{"compound": "Ag₃Sb", "space_group": "Pmmn", "system": "DFT-r2SCAN optimised structure, a0 < c0 < b0", "method": "LAK", "mean Fermi velocity [×10⁵ m/s]": 6.20}